Simulation summary

compound  symmetry  case  functional  result
orthorhombic Nb₅TaP₆  Amm2  -3% biaxial strain in the (100) plane, other dimensions held  PET-MAD-S 1.6 (machine-learned potential)  energy relative to the unstrained structure 34.05 meV per atom; half-trace of the in-plane stress tensor (compression negative) -12.10 GPa
rhombohedral Ca₄P₂ClI  R3̄m  -  HSE06  cell volume per atom 27.8 Å³/atom